{"formula": "LuSc5Se4S4", "sg": "P-1", "xc": "r²SCAN", "average bond length from Lu to its 6 closest atoms [Å]": 2.691}